| Crystal | Symmetry | Case | Theory | Remark | Result |
|---|---|---|---|---|---|
| Cs₃AsS₄ (cesium tetrathioarsenate) | #62 | sulfur on the arsenic site (S_As) | r²SCAN+rVV10 with HSE06 band edges | - | unpaired-spin count for q = +1 0.00; unpaired-spin count for q = 0 1; unpaired-spin count for q = -1 0.00 |
| Sn₂TeS₃ | #12 | antimony substituting for tin (Sb_Sn), Wyckoff site 4g, x = 0, y = 0.25, z = 0 | r²SCAN+rVV10 with HSE06 band edges | - | unpaired-spin count for q = +1 0.00; unpaired-spin count for q = 0 1; unpaired-spin count for q = -1 0.00 |
| BaPd(PO₄)₂ | #12 | barium self-interstitial (Baᵢ) | r²SCAN with HSE06 band edges | further charges may be stable | unpaired-spin count for q = +2 0.00; unpaired-spin count for q = +1 1; unpaired-spin count for q = 0 2 |
| Ca₂NF (calcium nitride fluoride) | #227 | nitrogen monovacancy (V_N) | r²SCAN with HSE06 band edges | - | unpaired-spin count for q = +3 0.00; unpaired-spin count for q = +2 1; unpaired-spin count for q = +1 0.00 |
| AgCuO₂ | #12 | chlorine substituting for oxygen (Cl_O) | r²SCAN with HSE06 band edges | - | unpaired-spin count for q = +1 0.00; unpaired-spin count for q = 0 1 |
| rhombohedral aluminium trifluoride | - | hydrogen interstitial defect (Hᵢ) | r²SCAN with HSE06 band edges | - | unpaired-spin count for q = +1 0.00; unpaired-spin count for q = 0 1; unpaired-spin count for q = -1 0.00 |
| cotunnite-type calcium dihydride | - | calcium self-interstitial (Caᵢ) | r²SCAN with HSE06 band edges | - | unpaired-spin count for q = +2 0.00; unpaired-spin count for q = +1 1 |
| K₂ThSeS₂ | #12 | niobium substituting for thorium (Nb_Th) | r²SCAN+rVV10 with HSE06 band edges | - | unpaired-spin count for q = +2 1; unpaired-spin count for q = +1 0.00; unpaired-spin count for q = 0 1; unpaired-spin count for q = -1 2; unpaired-spin count for q = -2 3 |